Computed values

AsH3 adsorbed on fluorinated α-Al2O3(0001), with 15.3 bridging F per nm², coverage 0.73 per nm², intact; r2SCAN+rVV10; shortest nonbonded As···F distance between adsorbate As and surface F 3.20 Å; largest-magnitude change in As-H bond length on adsorption (signed) -0.001 Å